Computed values

Compound, Space group, Case, Functional, Remark, Result
LiZr3Zn4, Im-3m, -, r²SCAN, -, bulk modulus B_0 95 GPa
Ti3PbC2, P63/mmc, -, r²SCAN, -, mass per unit volume 7.58 g/cm3; E_coh per atom 6.16 eV per atom; D(E_F) 0.343 per eV per atom
CsNbWO5F2, P2_1, -, r2SCAN+rVV10, -, mass per unit volume 5.71 g/cm3; formation energy with respect to competing phases 14 meV/atom; E_coh per atom 6.03 eV per atom
Ca3SbO, Pm-3m, (100) facet, r2SCAN+rVV10, -, specific surface energy 0.38 J m⁻²
Y2MnIrO6, P2_1/c, -, HSE06, -, largest atomic magnetic moment 3.28 Bohr magnetons; magnetic polarization J 0.00 T; FM stabilisation energy against the most favourable competing order -4 meV per magnetic atom
Ta3C2, P6_3mc, -, r²SCAN, -, G 140 GPa; Young's modulus 360 GPa
Cu2WTe4, Pban, -, r2SCAN+rVV10, -, volume 28.0 Å^3/atom
SrFe2OS2, Pmmn, -, r2SCAN+rVV10, -, volume 18.4 Å^3/atom
PdTi2O6, P4_2/mnm, -, r²SCAN, -, mass per unit volume 5.23 g/cm3; formation energy with respect to competing phases 31 meV/atom; E_coh per atom 5.73 eV per atom
PdGe, P4/nmm, -, GGA-PBEsol, -, mass per unit volume 9.68 g/cm3; formation energy with respect to competing phases 48 meV/atom; D(E_F) 0.19 per eV per atom
Mn2Ti3SnO12, C2/m, -, r2SCAN+U, -, largest atomic magnetic moment 2.45 Bohr magnetons; magnetic polarization J 0.00 T; FM stabilisation energy against the most favourable competing order -10 meV per magnetic atom
ZnPd(BO3)2, P2_1/c, -, r2SCAN+rVV10, -, volume 9.1 Å^3/atom
Ti4N3, I4/mmm, (100) facet, r²SCAN, -, work function φ 2.97 eV
TlBiMoO5, C2/m, -, "r2SCAN, with faces that a learned potential relaxed and DFT didn't", -, formation energy of a 5 nm nanoparticle from MLIP-relaxed slabs (no DFT relaxation) -1.622 eV per atom
Na7EuBe8SiO4(AsO4)7, I-4, -, r²SCAN, -, bulk modulus B_0 67 GPa
BaMgAl, P4/nmm, -, r²SCAN, -, total magnetic moment per atom 0.00 μB per atom
LiNi16IrO18, P-31m, -, r2SCAN+U, -, largest atomic magnetic moment 1.66 Bohr magnetons; magnetic polarization J 0.00 T; FM stabilisation energy against the most favourable competing order -86 meV per magnetic atom
In16RuMo7O48, Cmmm, -, r2SCANh, -, calculated band gap with SOC 1.21 eV; mass per unit volume 6.41 g/cm3
LaIr2Ge2, P4/nmm, -, r²SCAN, -, volume 18.7 Å^3/atom
NaTi5O4, P6_3/mmc, -, r2SCAN+rVV10, -, mass per unit volume 4.79 g/cm3; formation energy with respect to competing phases 111 meV/atom; E_coh per atom 5.93 eV per atom; D(E_F) 0.67 per eV per atom
antifluorite potassium sulphide, -, -, r2SCAN+rVV10, -, G 10 GPa; Young's modulus 25 GPa
LaSc(BO3)2, P2_1/m, -, r²SCAN, -, mass per unit volume 4.58 g/cm3; formation energy with respect to competing phases 45 meV/atom; E_coh per atom 7.01 eV per atom
Ti4Ge3, I-43d, (411) surface, r²SCAN, -, specific surface energy 1.88 J m⁻²
KInGe4Se6S4, I-4, -, HSE06, -, calculated minimum vertical gap between the valence and conduction bands 3.09 eV; calculated band gap with SOC 2.79 eV
SiO(SO4), P2_12_12_1, -, r²SCAN, -, formation energy per atom -1.88 eV per atom
Sr4PdCd3, P4/mmm, -, r2SCAN+rVV10, -, total magnetic moment per atom 0.00 μB per atom
ordered LiAlTe1.5Se0.5, C2, -, HSE06+D3, -, calculated minimum vertical gap between the valence and conduction bands 3.01 eV; mass per unit volume 4.17 g/cm3
monoclinic MnSb2S4, -, -, r2SCAN+rVV10, -, formation energy per atom -0.54 eV per atom
Ca4Ir7As6, Im-3m, interstitial He, r²SCAN, in a cell of 17 atoms, E_bind (single He interstitial) -2.22 eV; lattice volume expansion due to a single helium interstitial 8.9 Å3
ordered CdSiSb0.5As1.5, C2, -, r²SCAN, -, bulk modulus B_0 63 GPa
AcAsS, P2_1/m, (001) facet, r²SCAN, -, ionisation energy 4.94 eV
KZr4In3, P-4m2, -, r2SCAN+rVV10, -, formation energy per atom -0.21 eV per atom